NaCd$_2$InTe$_4$ [#121] by PBEsol, with HSE06's band energies => product of the electron mobility and the 3/2 power of the relative DOS effective mass 33 cm²/Vs, mobility of electrons along the unique axis c of a uniaxial crystal 660 cm²/Vs
K$_2$PbIn$_2$O$_6$ [#63] by a fit to the RPA's screening (on r²SCAN's bands) => screening parameter μ 1.33 Å⁻¹
BaLaAlO$_4$ [#19] by HSE06 => static k value 20.1
Ga$_4$As$_3$N [#215] by r²SCAN => width of the photon-energy interval showing hyperbolic behaviour 0.00 eV, CIELAB chroma 7, lightness in CIE L*a*b* colour space 61, CIELAB a* 1, CIE 1976 colour parameter b* -7, total solar absorptance of a smooth, flat surface 70 %
LaPd$_3$S$_4$ [#223], (111) surface by r²SCAN => vacuum work function 4.38 eV
SrLaAl$_3$O$_7$ [#35] by HSE06 => calculated min. direct gap 6.27 eV
Cs$_2$Te$_3$ [#36] by r²SCAN+rVV10 (remark: without LO-TO splitting) => ω$_{max}$(Γ) 165 cm⁻¹
Ba3IrO6 [C2/m] by r²SCAN => highest magnetic moment on any atom 1.20 μB, saturation magnetization 0.00 T, energy gain of the FM state over the most stable alternative spin configuration -27 meV per magnetic atom